Simulation summary

Compound; Symmetry; System; Functional; Result; measured
WMo2N3; P6_3/mmc; -; r2SCAN; "lattice constant a 2.850 Å; lattice constant c 17.14 Å; density 11.51 g/cm³; mean distance to the nearest neighbour 2.171 Å; shortest distance from N to its first shell of neighbours 2.170 Å; longest distance from N to its first shell of neighbours 2.195 Å"; -
NbSnS2; P6_3/mmc; at 3 GPa; r2SCAN; "lattice constant a 3.299 Å; lattice constant c 17.23 Å; density 5.638 g/cm³; mean distance to the nearest neighbour 2.533 Å; shortest distance from Nb to its first shell of neighbours 2.461 Å; longest distance from Nb to its first shell of neighbours 2.461 Å"; "NbSnS2 (P63/mmc) at ambient pressure: density = 5.51 g/cm³ (X-ray density, X-ray powder diffraction); NbSnS2 (hexagonal, Sn-intercalated NbS2, P63/mmc) at ambient pressure: a = 3.324, c = 17.37 Å"